DFT results

Task: estimate the r2SCAN+rVV10 with HSE06 band edges result for a substitutional vanadium impurity at the Al site in Ba2CaAl2P4 (#12).
Answer: zero-phonon line for electron capture in charge state +1 0.65 eV, Franck–Condon shift for electron capture at charge +1 0.28 eV, average phonon energy for electron capture in charge state +1 37 meV, lower limit on the Huang–Rhys factor for electron capture by a center of charge +1 7.6, classical barrier height Eb for radiationless electron capture at defect charge +1 0.13 eV and Eem (radiative e⁻ capture, initial charge +1) 0.38 eV

Task: estimate the r2SCAN with HSE06 band edges result for a Cu interstitial (Cu_i) in wittichenite BiCu3S3.
Answer: PL band width W(300 K) for hole capture by the 0 state 0.29 eV